Computed values

sixfold-coordinated site on ScF3(100), top Sc atom (originally bonded to 6 F) carrying 2 acac (the surface has 2 F fewer), 1.62 nm² cell by r2SCAN+rVV10 (remark: a state may be metastable; crowded by its periodic images) -> Bader charge of the Sc atom 2.25 e, sum of the Bader charges of the ligands -1.29 e, displacement of the Sc atom toward the vacuum -0.16 Å, shortest bond distance from the Sc atom to the surface 2.00 Å, Nb(Sc–surface), remaining 4